isolated h-BN monolayer, recoil ejection of N from the surface, kick 50° from the outward normal at a random open azimuth to the N atom, which has 3 N-B bonds to the surface and is outermost, 4.06 nm² cell at 0 K, one trajectory after a recoil of 21.58 eV
functional: r²SCAN molecular dynamics
magnetic moment within the N's atomic spheres (at 49.57 fs): 1.80 μB

bare TiN(111), ending in Ti, recoil ejection of N from the surface, kick along the outward normal to the N atom, which has 6 N-Ti bonds to the surface and lies 1.14 Å below the highest atom, 0.93 nm² cell at 0 K, one trajectory after a recoil of 9.892 eV
functional: r²SCAN molecular dynamics
magnetic moment within the N's atomic spheres (at 38.97 fs): 1.37 μB
magnetic moment within the N's atomic spheres (at 47.83 fs): 1.61 μB
magnetic moment within the N's atomic spheres (at 61.23 fs): 1.78 μB
magnetic moment within the N's atomic spheres (at 77.44 fs): 1.87 μB